First-principles data

According to r2SCAN+rVV10, the reaction ZrCp(NMe2)3 → Zr(C5H5)(NMe2)2* + NMe2* (dissociative adsorption) on clean (-111) facet of monoclinic HfO2 (1.31 nm² cell) (remark: not checked against measurements) has a product energy referenced to the separated reactants of -3.44 eV. According to LC-ωPBE-D3(BJ)/SMD//B3LYP-D4, the oxidation of the Ge–H bond in the germanium cluster model Ge(GeH3)2(OH)-H by HO2⁻ in water (3 further explicit waters, etchant at 1 mol/L, an alternative to the lowest path found, multistep oxidation) (remark: this method missed its lab check; rough, as a constrained structure stands in for a saddle; ωB97M-V's barriers for Ge and SiGe are far above those from measured etch rates) has an effective activation Gibbs energy at 25 °C (maximum rise above the lowest preceding minimum, reactants included) of 148.3 kJ mol⁻¹. According to PBEsol with a finer k-mesh on r2SCAN+rVV10 geometries, a shorted capacitor of wurtzite Al0.86B0.14N (0001) between Ti-ended TiN(111) electrodes (8 cation planes thick, ordered alloy with zigzag chains of the rarer cation, rock-salt TiN strained to fit the film, single domain) (remark: the same calculation in HSE06 missed its lab check; an interface reacted) has an n-type Schottky barrier with polarisation pointing away from the interface of 1.53 eV, an electron Schottky barrier height with polarization pointing toward the interface of 1.93 eV, a hole injection barrier at the electrode from which the polarization points away of 2.90 eV and an E_F − E_V at the interface that the polarisation points towards of 2.50 eV. According to rev-vdW-DF2, CHOH* dissociation to COH* and H* on Mo/Si-terminated t-MoSi2(110) (remark: not checked against measurements) has an energy change of the surface reaction, each species adsorbed on its own of -0.38 eV. According to r2SCAN on r2SCAN+rVV10 geometries, a W atom (bonded to O and 4 Cl, and to Ni of the surface) of intact adsorbed WOCl4 on clean NiAl(110) slab (coverage 1.08 per nm²) (remark: partly dissociated, with a bond stretched by over 18%) has a Bader charge on W in the ground state of 1.99 e, a Bader charge of W with the core hole (hole charge included) of 1.55 e and a Bader electrons gained by the adsorbate upon core-hole creation (overestimates the charge transfer) of 1.17. At the r2SCAN on HSE06 geometries level, a substitutional Si impurity at the Zr site paired with a vacancy on the O sublattice in m-ZrO2 (charge -1, spin 1/2, on the O site with 3 Zr at a mean 2.09 Å, about C1 symmetry, nucleus: Zr with 6 O at 2.03 to 2.20 Å, 3.45 Å from the atom with the most spin) (remark: the isotropic part lacks core polarization; in a test radical the isotropic part was over 25% off the all-electron value) shows an anisotropic component (A∥ − A_iso)/2 of the ⁹¹Zr hyperfine tensor of -1.85 MHz. At the ωB97X-D3(BJ) level, the transition state of the gas-phase protolysis Co(EtCp)2 + N2H4 → Co(NH2NH)(EtCp) + EtCpH (doublet path; EtCpH: 1-ethylcyclopentadiene) shows a d(H–C) of the forming bond of 1.21 Å and a Mayer bond order (MBO) of the H–C bond being formed of 0.67. At the r2SCAN+rVV10 level, the band of the O-H stretch of weakly hydrogen-bonded OH bonded to Hf and Si (one mode per cell) at the reacting site after the step Ge-O-H* + Hf(NMe2)4 → Ge-O-Hf(NMe2)3* + HNMe2 (earlier: GeCl4 binds at O-H and loses Cl as HCl, then H2O replaces the grafted group's Cl with OH, releasing HCl (three times)) on SiO2(101) (α-cristobalite, 4.9 single silanols/nm²) (1.6 nm² cell) (remark: not checked against measurements; the product may have lower forms) shows an IR intensity per cell with the field normal to the surface of 0.0 km/mol. According to RPBE-D3(0) on r2SCAN+rVV10 geometries, one O atom on free-standing graphene with a divacancy whose 4 rim atoms each carry one H (remark: barely checked against measurements; a lower state that displaces an atom of the sheet isn't counted) has an atomic binding energy at the strongest binding site (free-atom reference, exothermic positive) of 2.47 eV, an E(adsorbed) − E(sheet) − ½E(O2), deepest site of 0.41 eV and a lowest-energy-site energy relative to adsorption on the pristine layer of -0.65 eV. According to DLPNO-CCSD(T)/CBS//B3LYP-D4 plus ωB97M-V/SMD solvation, the cleavage of the Si–O bond by aqueous HF2⁻ in the SiF3-OSiH3 cluster model of SiO2 (no further explicit waters, etchant at 1 mol/L, associative path) (remark: this method missed its lab check; with so few waters the barrier may be far off) has an effective activation Gibbs energy at 25 °C (maximum rise above the lowest preceding minimum, reactants included) of 70.4 kJ mol⁻¹ and a log10 of the reaction rate per bond in 1/s from the Eyring equation at 25 °C with 1 M etchant of 0.5. At the r2SCAN+rVV10 with HSE06 band edges level, a substitutional Re impurity at the Cd site in CdTe (with the pure elements as reservoirs) (remark: not checked against measurements) shows a formation energy with the Fermi level at midgap of 4.31 eV and a thermodynamically stable charge state at E_F = E_VBM + E_g/2 of 1 e. According to RPBE at r2SCAN's lattice, a substitutional N impurity at the O site paired with a substitutional Zr impurity at the Al site in alpha-Al2O3 (charge -1, C1 symmetry, local vibrational mode: the only one) (remark: its lab check passed, but had no case like this; may lie within the host's longitudinal optical band) has a ν_harm of 913 1/cm. According to HSE06 + one-dimensional multiphonon theory, a N interstitial in AlN (net spin 1 μB at charge -2 and 0 μB at charge -3) (remark: one charge is never the lowest (negative U); such values missed their lab check badly, and real capture can be far faster) has an electron trapping cross-section at 300 K, direct multiphonon mechanism, trap charge -2 before capture of 1.7e-20 cm², an electron trapping cross-section at 150 K, direct multiphonon mechanism, trap charge -2 before capture of 1.1e-21 cm², an electron trapping cross-section at 450 K, direct multiphonon mechanism, trap charge -2 before capture of 5.5e-20 cm², an electron capture coefficient C_n at 300 K by direct multiphonon capture, initial charge state -2 of 3.5e-13 cm³/s and an activation energy of the electron capture cross-section near 300 K, charge state -2 of 0.08 eV. According to HISS, Au at a substitutional site in diamond (C) (net spin 2 μB at charge -1 and 1 μB at charge -2) (remark: such values missed their lab check) has an energy released on relaxing charge state -1 from the equilibrium geometry of charge state -2 to its own of 0.17 eV, a HR factor, q = -1, starting at the q = -2 geometry of 5.9, an effective phonon energy at charge -1, -1/-2 configuration coordinate of 29 meV, an energy released on relaxing charge state -2 from the equilibrium geometry of charge state -1 to its own of 0.16 eV, a HR factor, q = -2, starting at the q = -1 geometry of 5.4 and an effective phonon energy at charge -2, -1/-2 configuration coordinate of 30 meV. At the r2SCAN meta-GGA level, an H atom (of a hydroxyl; nearest O at 0.994 and 1.79 Å; its O has Zn at 2.07 Å (which has 4 O), In at 2.14 Å (5 O)) at interstitial H (charge -1; as a hydroxyl; nearest metals Zn at 2.5 Å, In at 2.6 Å, In at 2.9 Å, In at 2.9 Å and In at 3.0 Å) in amorphous In-Zn oxide (In:Zn = 5:1) (remark: such values missed their lab check, which had only other elements; a learned potential made the glass; it may ionize in a larger cell; metals trap two of the electrons, and in HSE06 such forms are almost never as stable as charge +1) shows a ²H C_Q of 0.210 MHz and a quadrupole asymmetry parameter η of 0.08. According to HISS, a Ga DB (N_3 back-bonds) with added O, SiO2 on polar Al0.25Ga0.75N, near-interface (0.6 Å into the Al0.25Ga0.75N from interface 1, the metal face, (0001), of Al0.25Ga0.75N against SiO2) (remark: one site in one model; the site was built around H, so may be tight; a lower structure may be missing; the passivant also bonds to other atoms; not checked against measurements) has a passivation reaction energy relative to O2 molecules, with the Fermi level at Al0.25Ga0.75N midgap (negative if exothermic) of -1.03 eV and a passivation reaction energy (negative if exothermic) from H2O, releasing H2 (Fermi level at mid-gap of Al0.25Ga0.75N) of 1.73 eV. At the PBEsol on HSE06 geometries level, an interstitial Ru atom in 4H-SiC (4H polytype, charge +1, spin 1/2, about Cs symmetry, nucleus: Si with 4 C at 1.78 to 2.01 Å and 1 Ru at 2.17 Å, 2.17 Å from the atom with the most spin, mean of 2 alike) (remark: the isotropic part lacks core polarization) shows a ²⁹Si isotropic hf coupling (A_xx + A_yy + A_zz)/3 of -3.71 MHz and an A_dip(²⁹Si) (A∥ = A_iso + 2A_dip) of -7.20 MHz. At the LAK ΔSCF on r2SCAN geometries level, a Zn atom (neighbours O at 2.00, 2.03, 2.10 and 2.13 Å; H at 1.91 Å; nearest metal In at 2.97 Å; 1.91 Å from the defect) at interstitial H (charge -1; as H on metal; nearest metals Zn at 1.9 Å, In at 2.0 Å, Zn at 2.1 Å, Zn at 2.8 Å and In at 3.3 Å) in a-InZnO (In:Zn = 2:1) (remark: not checked against measurements; a learned potential made the glass; usually not the lowest form at this charge; without the cell's charged background, about 0.2 eV higher per unit of positive charge) shows a Zn 2p core-level binding energy shift relative to the Zn average in the defect-free film of -0.08 eV. According to B2GP-PLYP-D3(BJ)//ωB97X-D3(BJ), the gas-phase ion-pair formation e⁻ + WCl5(OtBu) → WCl4(OtBu)⁺ + Cl⁻ + e⁻ (remark: not checked against measurements) has a 0 K thermochemical threshold energy of 6.58 eV. At the RPBE level, antimony at the coincidence interface joining the (111) face of copper to the tantalum-terminated (0001) face of trigonal Ta2N (one solute atom per 0.72 nm², matched at 13:9 surface cells, rotated by 13.9°, Ta2N strained by -1.2% and -1.2%) (remark: the same calculation in r2SCAN missed its lab check; an idealized interface, with no sites tried inside the Ta2N; the conductor would break within itself first) shows a Rice-Wang change in work of separation per solute atom, solute on the Cu fracture surface (negative if embrittling) of -1.16 eV. According to r2SCAN+rVV10, EtSH adsorbed on hydroxylated MgO(111), with 13.1 bridging OH per nm² (coverage 1.09 per nm², intact) has a S-H(ads)···O hydrogen bond length (shortest, H···O) of 2.24 Å and a largest change in S-H bond length on adsorption of 0.012 Å. According to optB88-vdW on rev-vdW-DF2 geometries, an ordered monolayer of the carboxylic acid C5H10O2 (R-COOH → RCOO* + ½ H2, R = butyl) on bare Ni(111) (remark: this kind of calculation missed its lab check) has a most stable coverage by energy per molecule (among 3.85, 4.81 and 5.5) of 4.81 molecules/nm². At the r2SCAN on HSE06 geometries level, an interstitial H atom paired with an interstitial H atom in cubic BN [#216] (charge +1, spin 1/2, about C3v symmetry, nucleus: N with 4 B at 1.56 to 1.61 Å and 1 H at 1.68 Å, 1.68 Å from the atom with the most spin, mean of 3 alike) (remark: this charge is never the stable one) shows a ¹⁴N quadrupole coupling constant e²qQ/h of -0.59 MHz and a spin density integrated over the atom's Voronoi cell of 0.066 electrons. At the r2SCAN+rVV10//rev-vdW-DF2 level, solid copper hexafluoroacetylacetonate, Cu(hfac)2 (molecular crystal, space group P-1, 1 formula unit per primitive cell) (remark: the same calculation in rev-vdW-DF2 missed its lab check on differences between like compounds; melting and decomposition are ignored; a very soft mode may overstate the entropy and pressure) shows a base-10 logarithm of the vapor pressure in Pa at 100 °C of -0.5. According to r2SCAN meta-GGA, Bi-substituted 4H-SiC (P63mc, dopant concentration 7.6×10²⁰ cm⁻³, 1.56% of C positions) (periodic array of neutral dopants, site beside 4 Si (hexagonal), at the undoped r2SCAN lattice, site symmetry 3m, no spin-orbit coupling) (remark: the same calculation in HSE06 missed its lab check; another form is close in energy, and other methods may prefer it) has a computed band gap change of the undoped host at the same electron concentration in a jellium background of -0.006 eV, an optical effective mass m*_opt of the dopant-free host with as many extra electrons and a uniform neutralizing background of 0.420 m₀ and an unscreened ω_p of the jellium-compensated pristine host at equal electron concentration of 1.58 eV. At the harmonic transition-state theory on optB88-vdW//rev-vdW-DF2 level, loss of one H atom from adsorbed CH3N(CH2)CH2 to the surface, forming CH3N(CH)CH2* and H*, on Al-terminated Ni2Al3(10-11) (remark: the same calculation in rev-vdW-DF2 missed its lab check on barriers) shows a log10(k_1/s⁻¹), forward step, T = 200 °C of 2.0, a log10(k_1/s⁻¹), forward step, T = 300 °C of 4.2, a log10(k_1/s⁻¹), forward step, T = 400 °C of 5.7 and a log10 k_b (s⁻¹ per site, unit coverages) at 300 °C of 5.0. At the r2SCAN+rVV10 level, the reaction Si-O + CH3OH → Si-OCH3 + H-O of one molecule with one Si-O bond in a-Zn2SiO4 (at one 1.66 Å bond picked as typical, with the attacked Si bonded to 4 O, and the leaving O to 2 Si and 1 Zn at angles of 120° and 121° to the bond) (remark: a learned potential made the glass; other bonds change too; includes a lasting rearrangement of the glass; a higher saddle may lie on the way) shows a zero-point vibrational energy (ZPVE) correction to the saddle-point energy relative to the free molecule and the gas-free glass of 0.10 eV. At the RPBE level, a single W adatom on Ta(110) with W in a quarter of its top layer (remark: the same calculation in r2SCAN+rVV10 missed its lab check on metal adatoms; the added element's arrangement is assumed) shows an adsorption energy relative to the free atom (negative = bound) of -6.422 eV. According to HSE06 on r2SCAN geometries, an In atom (bonded to 6 O; 2.22 Å from the defect) at an O vacancy holding one H (charge +1; as H on metal; the missing O was bonded to 3 In and 1 Zn; nearest metals In at 1.8 Å, Zn at 2.0 Å, In at 2.2 Å, Ga at 3.5 Å and Zn at 3.7 Å) in amorphous indium gallium zinc oxide with an atomic ratio of In:Ga:Zn = 2:1:2 (remark: such values missed their lab check, which had only other elements; a learned potential made the glass; includes a lasting rearrangement of the glass) has a quadrupole coupling constant C_Q of ¹¹⁵In of -159 MHz. According to r2SCAN+rVV10, trigonal HfS2 [#164] (1T polytype, in tension along [2-1-10], other stresses relaxed) (remark: past the first instability in r2SCAN+rVV10) has a [01-10] lateral strain at a longitudinal tensile strain of 15% of -3.3 %, a [01-10] lateral strain at a longitudinal tensile strain of 17.5% of -4.0 %, a [01-10] lateral strain at a longitudinal tensile strain of 20% of -4.6 %, a [01-10] lateral strain at a longitudinal tensile strain of 22.5% of -5.3 %, a [01-10] lateral strain at a longitudinal tensile strain of 23.8% of -5.5 % and a [01-10] lateral strain at a longitudinal tensile strain of 25% of -5.8 %. At the r2SCAN+rVV10 level, an S atom (in SH; bonded to H, and to Ga of the surface; accepting 2 H bonds from N, donating an H bond to N) of the adsorbed product of the step NH2* + H2S → SH* + NH3 on GaN(10-10), with one NH2 on each top Ga and one H on each top N (coverage 1.01 per nm²) (remark: the product may have lower forms) shows a S–H bond length of 1.36 Å, a S–Ga(surf) bond length of 2.26 Å, a shortest H···acceptor distance among hydrogen bonds accepted from N of 2.40 Å, a d(H···N) of the donated H-bond of 2.02 Å and a vertical distance above the highest heavy atom of the adsorbate-free surface of 0.4 Å. At the TASK on r2SCAN geometries level, niobium-doped β-Ga2O3 (C2/m) at a doping level of 6.3×10²⁰ cm⁻³ (1.67% of the gallium sites) (periodic array of neutral dopants, site beside 6 O, at the undoped r2SCAN lattice, site symmetry m, no spin-orbit coupling) (remark: not checked against measurements; dopant states pin the Fermi level, so the carrier count is an estimate) shows a total magnetization per dopant atom of 1.47 Bohr magnetons, a site-projected magnetic moment of Nb of 1.18 Bohr magnetons and a magnetization on the sites adjacent to Nb of -0.08 Bohr magnetons.